{"formula": "cubic GaVO4 (gallium orthovanadate)", "sg": "F-43m, #216", "xc": "r²SCAN", "lattice constant a [Å]": 8.106, "ρ [g/cm³]": 2.303, "average nearest-neighbor distance ⟨dNN⟩ [Å]": 1.716}
{"formula": "tetragonal MgMnCo2", "sg": "P4/mmm, #123", "case": "-2.25% isotropic strain within the (001) plane", "xc": "r²SCAN", "lattice constant a [Å]": 2.799, "unit-cell parameter c [Å]": 6.242, "ρ [g/cm³]": 6.696, "average nearest-neighbor distance ⟨dNN⟩ [Å]": 2.458, "shortest bond length from Co to its first coordination sphere [Å]": 2.391, "maximum distance from Co to its first-shell neighbors [Å]": 2.799}
{"formula": "Ba2Sr2InGa3Al4", "sg": "I4mm", "xc": "GGA-PBEsol", "lattice constant a [Å]": 6.337, "unit-cell parameter c [Å]": 15.81, "ρ [g/cm³]": 4.613, "average nearest-neighbor distance ⟨dNN⟩ [Å]": 2.925}
{"formula": "rhombohedral B5P3AsSb", "sg": "R3m, #160", "xc": "r²SCAN", "lattice constant a [Å]": 3.349, "unit-cell parameter c [Å]": 41.12, "ρ [g/cm³]": 4.286, "average nearest-neighbor distance ⟨dNN⟩ [Å]": 1.998, "shortest bond length from P to its first coordination sphere [Å]": 1.920, "maximum distance from P to its first-shell neighbors [Å]": 2.036}